H_i in a-InGaZnO4 (quench rate 270 K/ps), averaged over samples by r2SCAN (remark: a learned potential made the glass; not checked against measurements; the RPA puts such levels lower in energy; some of its traps are shallow in r2SCAN, and may ionise in a larger cell) => transition level below conduction band (+1/-1, between each charge's most stable site) -0.64 eV
molecular O2 trapped interstitially in an amorphous In/Ga/Zn oxide, In:Ga:Zn = 1:1:4, site: beside a void, form at q = 0: triplet O2, metal bonds: none on either O by HSE06 (remark: a learned potential made the glass; not checked against measurements, and a related check on crystals missed; one site in one model) => transition level below conduction band (0/-2) 0.53 eV, transition level below conduction band (0/-1) 0.79 eV, transition level below conduction band (-1/-2) 0.27 eV
O vacancy in amorphous In–Ga–Zn–O with a cation ratio In:Ga:Zn of 4:1:1, N = 174 atoms, sample 4 by HSE06 (relaxed in HSE06) (remark: a learned potential made the glass; not checked against measurements; the RPA puts such levels lower in energy; corrected for the glass's own relaxation) => transition level below conduction band (+2/0, between each charge's most stable site) -0.75 eV
N_O defect in a-In-Ga-O (In/Ga = 2/1), on the site of a host O formerly bound to In (2.14 Å), In (2.16 Å), In (2.20 Å) and In (2.38 Å) by DD-PBE0 (remark: a learned potential made the glass; not checked against measurements, and a related check on crystals missed; a single hole may be bound too weakly; one site in one model) => transition level below conduction band (+1/0) 0.62 eV, transition level below conduction band (0/-1) 1.30 eV, transition level above valence band (+1/0) 2.62 eV, transition level above valence band (0/-1) 1.94 eV
chlorine substituting for oxygen in amorphous indium gallium zinc oxide (In:Ga:Zn = 1:2:1), O site originally coordinated by two Ga (1.84, 1.93 Å), one In (2.10 Å) and one Zn (2.30 Å) by DD-PBE0 (remark: a learned potential made the glass; not checked against measurements; one site in one model; the ion has left its site, so it's more like an interstitial near a neutral vacancy; includes a lasting rearrangement of the glass) => transition level below conduction band (+1/-1) -0.05 eV
interstitial O in amorphous In-Ga-Zn oxide (In:Ga:Zn = 3:1:2), at a site where it rests at charge 0 as a peroxide ion, with O bonded to Ga at 1.86 Å, In at 2.27 Å, and O bonded to Zn at 2.02 Å, In at 2.32 Å by DD-PBE0 (remark: a learned potential made the glass; not checked against measurements, and a related check on crystals missed; a single hole may be bound too weakly; one site in one model) => transition level below conduction band (0/-1) 0.35 eV, transition level below conduction band (-1/-2) 1.31 eV, transition level above valence band (0/-1) 2.75 eV, transition level above valence band (-1/-2) 1.79 eV
H interstitial in amorphous In-Ga-O (In:Ga = 1:1), site average by HSE06 (relaxed in HSE06) (remark: a learned potential made the glass; not checked against measurements; the RPA puts such levels lower in energy; some of its traps are shallow in r2SCAN, and may ionise in a larger cell) => transition level below conduction band (+1/-1) -0.70 eV, transition level below conduction band (+1/-1, after any downhill hop at each charge) -0.70 eV
oxygen interstitial (O_i) in a-In-Ga-Zn-O with In:Ga:Zn = 3:2:1, at a site where it rests at charge 0 as a peroxide ion, with O bonded to Ga at 1.91 Å, In at 2.16 Å, and O bonded to Zn at 1.98 Å, Ga at 2.01 Å by HISS (remark: a learned potential made the glass; not checked against measurements, and a related check on crystals missed; one site in one model) => transition level below conduction band (0/-2) 1.28 eV, transition level above valence band (0/-2) 2.13 eV
an O vacancy in amorphous Ga-Zn oxide (Ga:Zn = 1:2), 156-atom sample no. 1 by HISS (remark: a learned potential made the glass; not checked against measurements) => transition level below conduction band (+2/0, between each charge's most stable site) 0.33 eV
N on O's site in amorphous In-Ga-Zn oxide (In:Ga:Zn = 3:1:1), at an O site originally bonded to Ga at 2.00 Å, In at 2.19 Å, In at 2.32 Å, In at 2.34 Å by HISS (remark: a learned potential made the glass; not checked against measurements, and a related check on crystals missed; a single hole may be bound too weakly; one site in one model) => transition level below conduction band (+1/0) 1.10 eV, transition level below conduction band (0/-1) 1.16 eV, transition level above valence band (+1/0) 2.20 eV, transition level above valence band (0/-1) 2.14 eV
N on O's site in amorphous In-Ga-Zn oxide (In:Ga:Zn = 2:3:1), at an O site originally bonded to Ga at 1.87 Å, Ga at 2.04 Å, In at 2.26 Å, In at 2.41 Å by HSE06 (remark: a learned potential made the glass; not checked against measurements, and a related check on crystals missed; the RPA puts such levels lower in energy; one site in one model; may include the glass's own relaxation) => transition level below conduction band (+1/-1) 1.25 eV
nitrogen substituting for oxygen in amorphous indium gallium zinc oxide (In:Ga:Zn = 2:1:1), site: O, original bonds: O–Ga 1.86 Å, O–Ga 1.90 Å, O–In 2.05 Å by r2SCAN (remark: a learned potential made the glass; not checked against measurements, and a related check on crystals missed; a single hole may be bound too weakly; one site in one model) => transition level below conduction band (+1/0) 1.08 eV, transition level below conduction band (0/-1) 0.00 eV, transition level above valence band (+1/0) 0.27 eV, transition level above valence band (0/-1) 1.35 eV